Simulation summary

Task: estimate the rev-vdW-DF2//r²SCAN+rVV10 result for BCl3 adsorbed on a bare NiO(100) slab (intact molecule, surface coverage 0.73 nm^-2) (remark: not checked against measurements; no Hubbard U).
Answer: E_ad (negative values indicate attraction to the surface) -2.14 eV

Q: What does rev-vdW-DF2 give for Rh(100) with adsorbed cyclo-CH(CH2CH3)CH2CH2CH2CH2 (remark: this method missed its lab check)?
A: The adsorption energy, with more negative values meaning stronger binding is -0.89 eV and the formation energy relative to CH4(g) and H2(g) is 3.75 eV.

Task: estimate the rev-vdW-DF2//r²SCAN+rVV10 result for WCl5 on hydroxylated wurtzite-phase ZnO(0001) carrying 5.6 μ-OH groups per nm² (intact molecule, surface coverage 0.92 nm^-2) (remark: not checked against measurements; the slab has an unscreened polarization field; at best metastable, as a reacted form is lower in r2SCAN+rVV10; a bond of the surface opens).
Answer: E_ad (negative values indicate attraction to the surface) -4.16 eV

Q: What does r²SCAN+rVV10 give for EtOH adsorbed on diamond(111), with one H on each top C atom (intact molecule, surface coverage 1.14 nm^-2) (remark: not checked against measurements)?
A: The E_ad (negative values indicate attraction to the surface) is -0.25 eV.

Q: What does r²SCAN+rVV10//rev-vdW-DF2 give for CH3 adsorbed on Ru(10-15) precovered with 0.6 cymene per nm² (1.69 nm² cell, cymene: p-cymene) (remark: the same calculation in rev-vdW-DF2 missed its lab check on clean surfaces; the search may have missed a lower arrangement of the layer)?
A: The adsorption energy, with more negative values meaning stronger binding is -2.57 eV.

Task: estimate the ωB97M-V//r²SCAN+rVV10 result for HfCp(NMe2)3 adsorbed on Si0.5Ge0.5(100), with OH on each dimer's Si and H on its Ge, on alternate sides of the row (intact molecule, surface coverage 0.82 nm^-2) (remark: not checked against measurements; one random arrangement of the alloy).
Answer: E_ad (negative values indicate attraction to the surface) -1.07 eV

Task: estimate the optB88-vdW//rev-vdW-DF2 result for RuO4 on Ru/Si-terminated RuSi(110) (CsCl type) with 6.2 Cl/nm² precoverage (0.97 nm² of surface per periodic cell) (remark: the same calculation in rev-vdW-DF2 missed its lab check on clean surfaces; the surface itself rearranges; the layer rearranges into a higher form than its reference, and a lower one may exist; the search may have missed a lower arrangement of the layer).
Answer: adsorption energy, with more negative values meaning stronger binding -4.42 eV and shift in adsorption energy vs. the clean surface (positive if weaker) 0.84 eV

Task: estimate the RPBE-D3//r²SCAN+rVV10 result for EtOH adsorbed on GaN(10-10), with one NH2 on each top Ga and one H on each top N (intact molecule, surface coverage 1.01 nm^-2) (remark: not checked against measurements).
Answer: E_ad (negative values indicate attraction to the surface) -0.63 eV

Task: estimate the rev-vdW-DF2 result for SiBr2 adsorbed on Sc/Si-terminated ScSi(010) (axes c < a < b) (remark: this method missed its lab check).
Answer: adsorption energy, with more negative values meaning stronger binding -3.42 eV and formation energy taking HBr(g), SiH4(g) and H2(g) as reference states -3.64 eV

Q: What does optB88-vdW//rev-vdW-DF2 give for adsorbed cyclic CH2CH2CH2CH2CH2 on the Ti5Si3(0001) surface exposing both Si and Ti (remark: the same calculation in rev-vdW-DF2 missed its lab check; the program warned about an electronic state)?
A: The adsorption energy, with more negative values meaning stronger binding is -0.63 eV and the formation energy relative to CH4(g) and H2(g) is 2.85 eV.

Task: estimate the r²SCAN+rVV10 result for Ti(OiPr)4 adsorbed on amorphous Al2O3 with 7.2 F per nm² (intact molecule, surface coverage 0.45 nm^-2) (remark: not checked against measurements; one small patch, and a learned potential made the glass; the surface is metastable, as it has a lower form; a bond of the surface opens).
Answer: E_ad (negative values indicate attraction to the surface) -2.97 eV

Q: What does r²SCAN+rVV10//rev-vdW-DF2 give for adsorbed H2 on the aluminum-terminated (110) surface of Al3Ta already bearing 8.6 CH3 per square nanometer (1.4 nm² of surface per periodic cell) (remark: the same calculation in rev-vdW-DF2 missed its lab check on clean surfaces; the layer has a lower arrangement that the search missed)?
A: The adsorption energy, with more negative values meaning stronger binding is -0.05 eV and the shift in adsorption energy vs. the clean surface (positive if weaker) is 0.01 eV.